At the MACE-MPA-0+D3(BJ) (machine-learned potential) level, Hf2ZrSnS8 (P1) (pressurized to 0.5 GPa) shows an atomic volume of 21.6 A^3/atom.

According to r2SCAN, Nb2PbO6 (C2/c) has a ΔHf of -2.66 eV atom⁻¹.

At the HSE06 level, Ba4Pd4Li3AuZn4 (R3m) shows an atomic volume of 25.1 A^3/atom.

According to WC, trinickel tetrasulfide (Fd-3m) has an average DOS within approximately ±0.4 eV of the Fermi level of 0.625 states/eV per atom.

According to r2SCAN+D3(BJ), iron tetrafluoride (I-42m) has a total magnetic moment per atom of 0.80 μB/atom.

According to GW (G₀W₀@PBEsol), MgZn5S6 (C222) (-3% uniaxial strain parallel to [001]) has a strong-absorption edge at α = 10 × 10⁴ cm⁻¹ of 4.765 eV, a power reflection coefficient at 589 nm of 15.74 %, a n(589 nm) of 2.316, a k (589 nm) of 0.000, a n(193 nm) of 3.270 and a k (193 nm) of 0.885.

At the LDA level, Ca2CuRh3 (R-3m) (remark: doubtful: it includes the strain energy of another functional's geometry) shows a ΔHf of -0.38 eV atom⁻¹.

According to rVV10, HfVSn2S8 (P3m1) (spin-restricted) has a lattice parameter a of 3.621 Å, a unit-cell edge length c of 23.25 Å, a ρ of 4.549 g/cm^3 and a mean nearest-neighbor separation of 2.551 Å.